clean Mo(110), intact adsorbed CpH, surface coverage 0.89 nm⁻² | r2SCAN on r2SCAN+rVV10 geometries | work function with the adsorbate: 3.94 eV